DFT results

CsReO4 [Pbcn], (141) surface / r2SCAN+rVV10 / surface energy: 0.23 J/m2
(11-20)-oriented SnTiO3 surface [R3m] / r2SCAN meta-GGA / ionization energy: 4.61 eV
TmPS [Pnma] / r2SCAN+rVV10 / density: 6.83 g/cm³ / energy above competing phases: -64 meV/atom
HfTe [P4/nmm], scheme: MBD-FI, parts: layers / HSE06+TS (on r2SCAN+rVV10's structures) / exfoliation energy in HSE06+TS: 57.6 meV/Å²
KGe2N3 [Cmc21] / r2SCAN meta-GGA / calculated least direct gap: 2.29 eV
Sr14K2Ge3Te9 [R3] / HSE06 hybrid DFT / calculated band gap: 1.62 eV
CdN2H6F2 [C2/m] / r2SCAN+D4 / calculated band gap: 4.11 eV
TlIrTi2 [I4/mmm] / r2SCAN meta-GGA (remark: the magnetic order is undecided) / largest atomic moment: 0.62 μB / magnetisation: 0.00 T / size of the spin polarisation at Fermi level: 0.00 % / lead of parallel spins over the best other order: -3 meV per magnetic atom
orthorhombic magnesium silicon nitride / DD-r2SCANH / excess of the least direct gap over the band gap by DD-r2SCANH: 0.45 eV
Sn2Pd6Si [P-62m] / r2SCAN meta-GGA / bulk modulus: 156 GPa
AlLiP4 [P41] / r2SCAN meta-GGA / density: 2.14 g/cm³ / energy above competing phases: 83 meV/atom / cohesive energy: 3.54 eV/atom
Ti3CuBa4O12 [C2/m] / r2SCAN+U (remark: the magnetic order is undecided) / net moment: 0.05 μB/atom